Relaxed structures from a DFT study of the reaction Ni(CH2CHCH2)(Cp)* → Ni(Cp)* + CH2CHCH2* on Al/Ni-terminated NiAl(110) precovered with 22.4 Ni per nm²

They can include metastable forms and reference structures, such as a clean host or a free molecule. Learned potentials proposed many of the starting structures, and made any amorphous part.

A slab (Al32Ni53, net moment 7.7 μB), relaxed in rev-vdW-DF2 with the first 32 atoms held:
85
Lattice="9.9787 0 0 -3.3262 9.408 0 0 0 25" pbc="T T F"
Ni 0 0 6
Al 2.495 0 6
Ni 4.989 0 6
Al 7.484 0 6
Al -0.832 2.352 6
Ni 1.663 2.352 6
Al 4.158 2.352 6
Ni 6.652 2.352 6
Ni -1.663 4.704 6
Al 0.832 4.704 6
Ni 3.326 4.704 6
Al 5.821 4.704 6
Al -2.495 7.056 6
Ni 0 7.056 6
Al 2.495 7.056 6
Ni 4.989 7.056 6
Al 0.832 1.176 8.037
Ni 3.326 1.176 8.037
Al 5.821 1.176 8.037
Ni 8.316 1.176 8.037
Ni 0 3.528 8.037
Al 2.495 3.528 8.037
Ni 4.989 3.528 8.037
Al 7.484 3.528 8.037
Al -0.832 5.88 8.037
Ni 1.663 5.88 8.037
Al 4.158 5.88 8.037
Ni 6.653 5.88 8.037
Ni -1.663 8.232 8.037
Al 0.832 8.232 8.037
Ni 3.326 8.232 8.037
Al 5.821 8.232 8.037
Al -0.8 2.347 10.04
Al 0.831 4.671 10.035
Al 5.806 4.732 10.039
Al 2.446 7.031 10.021
Al 7.451 7.043 10.036
Al -0.838 9.354 10.021
Ni 4.998 0.009 10.053
Al 7.511 0.061 10.094
Ni 1.734 2.359 10.09
Al 4.209 2.398 10.086
Ni 6.685 2.395 10.051
Ni -1.649 4.723 10.099
Ni 3.305 4.672 10.094
Ni -0.063 6.969 10.121
Ni 4.971 7.124 10.094
Ni 6.629 9.377 10.094
Ni 3.417 1.081 11.892
Ni 3.198 8.273 11.9
Al 0.941 1.115 12.025
Ni 0.061 3.493 11.987
Ni 1.632 5.756 11.994
Ni 6.595 5.922 11.99
Al 4.064 5.953 12.031
Ni -1.774 8.162 11.994
Al 5.867 1.233 12.102
Ni 8.484 1.333 12.143
Al 7.51 3.568 12.079
Ni 5.074 3.716 12.126
Al 0.743 8.116 12.096
Al 2.561 3.381 12.414
Al 5.655 8.244 12.408
Al -0.862 5.84 12.463
Ni 7.267 0.181 13.861
Ni 4.407 2.199 13.868
Ni 1.558 9.254 13.943
Ni -2.869 9.328 14.046
Ni 2.587 0.898 14.09
Ni 0.703 2.212 14.091
Ni 6.693 2.406 14.088
Ni -1.172 3.47 14.132
Ni 0.897 4.498 14.075
Ni 6.985 4.756 14.135
Ni 3.092 5.118 14.057
Ni 5.175 6.108 14.097
Ni 7.266 7.051 14.074
Ni 3.31 7.447 14.108
Ni 1.178 6.771 14.164
Ni -0.665 8.074 14.166
Ni -0.917 5.763 14.826
Ni 2.634 3.096 15.046
Ni 8.769 1.321 15.073
Ni 4.971 4.005 15.069
Ni 5.369 8.221 15.057
